## InSn3Cl7 (C2/m)
r2SCAN+rVV10 results
Sn–Cl nearest-neighbor distance: 2.80 Å
In–Cl nearest-neighbor distance: 3.11 Å

## Y2Cu2Ga (C2/c)
r²SCAN results
Cu–Cu nearest-neighbor distance: 2.46 Å
Cu–Ga nearest-neighbor distance: 2.58 Å
Y–Cu nearest-neighbor distance: 2.93 Å

## NbCrMn (Imma)
r²SCAN results
Cr–Cr nearest-neighbor distance: 2.42 Å
Cr–Mn nearest-neighbor distance: 2.45 Å
Nb–Cr nearest-neighbor distance: 2.85 Å

## Na9LaSi4S12 (C2)
r²SCAN results
Si–S nearest-neighbor distance: 2.11 Å
Na–S nearest-neighbor distance: 2.78 Å
La–S nearest-neighbor distance: 2.91 Å

## Y4Ge3Si (Pmm2)
r²SCAN results
Ge–Si nearest-neighbor distance: 2.60 Å
Ge–Ge nearest-neighbor distance: 2.66 Å
Y–Ge nearest-neighbor distance: 2.96 Å

## In6Ga7 (R-3m)
r²SCAN results
Ga–Ga nearest-neighbor distance: 2.82 Å
In–In nearest-neighbor distance: 3.08 Å
In–Ga nearest-neighbor distance: 3.09 Å

## Y2Pt4CuP3 (P-4m2)
r²SCAN results
Pt–P nearest-neighbor distance: 2.29 Å
Pt–Cu nearest-neighbor distance: 2.43 Å
Y–P nearest-neighbor distance: 3.16 Å

## Ba2Au7Al (P-4m2)
r²SCAN results
Au–Al nearest-neighbor distance: 2.69 Å
Au–Au nearest-neighbor distance: 2.69 Å
Ba–Au nearest-neighbor distance: 3.44 Å

## Sc4Zr5 (I4/mmm)
r²SCAN results
Zr–Zr nearest-neighbor distance: 3.17 Å
Sc–Zr nearest-neighbor distance: 3.21 Å

## Hf2CuAuGa2 (P3m1)
r²SCAN results
Cu–Ga nearest-neighbor distance: 2.49 Å
Au–Ga nearest-neighbor distance: 2.53 Å
Hf–Cu nearest-neighbor distance: 2.80 Å
Hf–Ga nearest-neighbor distance: 2.83 Å

## BaMg2PtAl (P4/mmm)
r²SCAN results
Pt–Al nearest-neighbor distance: 2.43 Å
Mg–Pt nearest-neighbor distance: 2.57 Å
Ba–Mg nearest-neighbor distance: 3.53 Å

## CuBC4N4 (P-43m)
r²SCAN results
C–N nearest-neighbor distance: 1.15 Å
B–C nearest-neighbor distance: 1.58 Å
Cu–N nearest-neighbor distance: 1.93 Å

## Hf2Zr3In3 (Immm)
r²SCAN results
Hf–Hf nearest-neighbor distance: 3.07 Å
Zr–In nearest-neighbor distance: 3.07 Å

## Sr3Pt2P4 (C2/m)
r²SCAN results
P–P nearest-neighbor distance: 2.29 Å
Pt–P nearest-neighbor distance: 2.33 Å
Sr–P nearest-neighbor distance: 3.19 Å
Sr–Pt nearest-neighbor distance: 3.19 Å

## Y7Zr (Fm-3m)
r²SCAN results
Y–Y nearest-neighbor distance: 3.57 Å
Y–Zr nearest-neighbor distance: 3.57 Å

## (NH4)2C4O4 (C2/m)
r2SCAN+rVV10 results
H–N nearest-neighbor distance: 1.03 Å
C–C nearest-neighbor distance: 1.21 Å
C–O nearest-neighbor distance: 1.26 Å